{"formula": "K3NaCu2P2", "sg": "Pm", "xc": "r²SCAN", "shortest Cu–P distance [Å]": 2.22, "shortest Na–P distance [Å]": 3.07, "shortest K–P distance [Å]": 3.22, "nearest-neighbour spacing d(K–K) [Å]": 3.25, "shortest K–Na distance [Å]": 3.26}
{"formula": "Rb2Pb(SeO3)2", "sg": "R-3m", "xc": "r²SCAN", "shortest Se–O distance [Å]": 1.70, "shortest Pb–O distance [Å]": 2.56, "shortest Rb–O distance [Å]": 3.00}
{"formula": "Mg3MoPd12", "sg": "P4/mmm", "xc": "r²SCAN", "shortest Mo–Pd distance [Å]": 2.72, "nearest-neighbour spacing d(Pd–Pd) [Å]": 2.72, "shortest Mg–Pd distance [Å]": 2.76}
{"formula": "Mg4Pt7Ga6", "sg": "Im-3m", "xc": "r²SCAN", "shortest Pt–Ga distance [Å]": 2.53, "shortest Mg–Pt distance [Å]": 2.89}
{"formula": "C9H10N4S2", "sg": "P-1", "xc": "r²SCAN+rVV10", "shortest H–N distance [Å]": 1.02, "shortest C–H distance [Å]": 1.08, "shortest C–N distance [Å]": 1.32, "nearest-neighbour spacing d(C–C) [Å]": 1.35, "shortest C–S distance [Å]": 1.73}
{"formula": "Sr3BiO6", "sg": "R-3", "xc": "r²SCAN", "shortest Bi–O distance [Å]": 2.10, "shortest Sr–O distance [Å]": 2.45}
{"formula": "La6Pt13In4", "sg": "Im-3m", "xc": "r²SCAN", "shortest Pt–In distance [Å]": 2.71, "shortest La–Pt distance [Å]": 3.01}
{"formula": "Na2U(PO4)2", "sg": "P-3", "xc": "r²SCAN+U", "shortest P–O distance [Å]": 1.50, "shortest Na–O distance [Å]": 2.21, "shortest U–O distance [Å]": 2.27}
{"formula": "PdPtTeO6", "sg": "P-31c", "xc": "r²SCAN", "shortest Te–O distance [Å]": 1.95, "shortest Pt–O distance [Å]": 2.01, "shortest Pd–O distance [Å]": 2.23}
{"formula": "TlAg3ZrTe4", "sg": "P-43m", "xc": "r²SCAN+rVV10", "shortest Zr–Te distance [Å]": 2.73, "shortest Ag–Te distance [Å]": 2.87, "shortest Tl–Te distance [Å]": 3.13}
{"formula": "SnO", "sg": "I4/m", "xc": "r²SCAN+rVV10", "shortest Sn–O distance [Å]": 2.10}
{"formula": "BaPbCu2F8", "sg": "I422", "xc": "r²SCAN", "shortest Cu–F distance [Å]": 1.89, "shortest Pb–F distance [Å]": 2.55, "shortest Ba–F distance [Å]": 2.65}